Computed values

Cl-covered Rh(111) (1.0 Cl atoms per nm² on the terrace), etch step *RhCl + *Cl → RhCl2(g) (the Rh is an adatom, and takes Cl from the terrace), 0.99 nm² supercell | r2SCAN+rVV10 (remark: r2SCAN+rVV10's magnetism here may be an artefact) | zero-point energy correction to the barrier height: -0.01 eV
GaN(10-10) with adsorbed NH2 (one per top Ga) and H (one per top N), reaction N-GaMe2* + H → N-GaMe* + CH4 (ligand's removal by a hydrogen atom; following N-H* + GaMe3 → N-GaMe2* + CH4; the grafted Ga is bonded to one N and one NH2 of the surface), 0.99 nm² supercell | r2SCAN+rVV10 (remark: the saddle covers only part of the step; the saddle may be that of another motion) | ΔE_ZPE of the intrinsic activation barrier (adsorbed state → TS): -0.02 eV | zero-point correction to ETS, with the separated reactants as the zero of energy: 0.13 eV
α-cristobalite SiO2(101) at a hydroxyl coverage of 4.9 nm⁻² (one OH per silanol Si), reaction O-SiH3* + H → O-SiH2* + H2 (hydrogen abstraction by a radical; following O-H* + SiH3(NiPr2) → O-SiH3* + HNiPr2; the grafted Si is bonded to one O of the surface), cell area 1.63 nm² | r2SCAN+rVV10 | ΔZPE‡ relative to the adsorbed pre-reaction complex: -0.01 eV | ΔZPE‡ relative to the separated reactants: 0.02 eV | vibrational zero-point energy of the separated products relative to the separated reactants: 0.01 eV
amorphous-state HfF4, ligand transfer F* + SiHCl(CH3)2 → Cl* + SiHF(CH3)2, which hands Cl to a top Hf atom (originally bonded to 6 F), 1.39 nm² supercell | r2SCAN+rVV10 (remark: one site of one small amorphous model) | change in zero-point energy from the adsorbed state to the transition state: -0.01 eV | ZPE(TS) − ZPE(separated reactants): 0.03 eV | zero-point energy change upon adsorption prior to reaction: 0.04 eV | difference in zero-point vibrational energy between the separated products and the separated reactants: 0.00 eV
F-covered Ru(0001) (4.0 F atoms per nm² on the terrace), etch step *RuF3 + *F → RuF4(g) (the Ru is an adatom, and takes F from the terrace), 1.01 nm² supercell | r2SCAN+rVV10 (remark: a structure isn't fully relaxed) | zero-point energy correction to the barrier height: -0.01 eV
Si(111), with one F on each top Si atom, etch step (*Si)3Si• + BCl3(g) → (*Si)3SiCl + BCl2(g) (the dangling bond taking Cl from BCl3), 1.15 nm² cell | r2SCAN+rVV10 | change in zero-point energy from the adsorbed state to the transition state: -0.04 eV | ZPE(TS) − ZPE(separated reactants): -0.03 eV | zero-point energy change upon adsorption prior to reaction: 0.01 eV | difference in zero-point vibrational energy between the separated products and the separated reactants: -0.04 eV
F-covered Mo(110) (3.6 F atoms per nm² on the terrace), etch step *MoOF3 + *F → MoOF4(g) (the Mo is an adatom, and takes F from the terrace), 1.12 nm² supercell | r2SCAN+rVV10 (remark: other bonds change too; the saddle may be that of another motion) | zero-point energy correction to the barrier height: 0.02 eV
unpassivated Al(111) surface, reaction SiMe3* → SiMe2* + Me* (further dissociation; following SiMe3(NMe2) → SiMe3* + NMe2*; the grafted Si is bonded to one Al of the surface), 1.10 nm² supercell | r2SCAN+rVV10 | zero-point-energy correction to the energy barrier from the initial state of the path: -0.04 eV
β-Si3N4(0001) terminated with 6.0 NH2/nm² and 6.0 NH/nm², etch step (*N)2(*NH)Si(NH2) + HF(g) + HF(g) → (*N)2(*NH)SiF + HF(g) + NH3(g) (HF replacing NH2, with a second HF as the proton's relay), 1.50 nm² supercell | r2SCAN+rVV10 (remark: the saddle covers only a later part of the step) | zero-point correction to the activation barrier (from an intermediate): 0.03 eV | ZPE(TS) − ZPE(separated reactants): 0.23 eV
H-covered AlN(0001) surface, reaction CH3(g) + H* → CH4(g) (abstraction by a radical) at a surface Al atom, 75% H coverage of the top-layer atoms, lateral cell area 1.00 nm² | r2SCAN+rVV10 | ΔE_ZPE of the intrinsic activation barrier (adsorbed state → TS): -0.02 eV | zero-point correction to ETS, with the separated reactants as the zero of energy: 0.07 eV | ZPE shift of the initial-state adsorption energy (before reaction): 0.09 eV | zero-point vibrational contribution to the energy of reaction, from isolated reactants to isolated products: 0.20 eV
clean AlN(11-20), reaction Ge (adatom) + Al (top layer) → Ge (top layer) + Al (adatom) (an adatom's exchange into the top layer), 1.07 nm² cell | r2SCAN+rVV10 | ΔZPE‡: -0.05 eV | ZPE contribution to the reaction energy ΔE: -0.02 eV
Ir(111) with 1.0 Cl per nm² on its terrace, etch step *Ir + *Cl → IrCl(g) (the Ir is an adatom, and takes Cl from the terrace), 1.02 nm² cell | r2SCAN+rVV10 (remark: the saddle may be that of another motion) | zero-point energy correction to the barrier height: -0.01 eV